An O atom (bonded to 2 Ga and 1 Zn; 2.22 Å from the defect) at interstitial H (charge -1; as a hydroxyl; nearest metals In at 2.7 Å, In at 2.8 Å, In at 2.8 Å, Ga at 2.8 Å and Ga at 2.9 Å) in low-density amorphous InGaZnO4 (4.75 g/cm³) was studied in DFT-r2SCAN (remark: such values missed their lab check; a learned potential made the glass; it may ionize in a larger cell; metals trap two of the electrons, and in HSE06 such forms are almost never as stable as charge +1; includes a lasting rearrangement of the glass), where its quadrupole coupling C_Q of ¹⁷O equals 5.07 MHz and its field-gradient asymmetry η equals 0.34.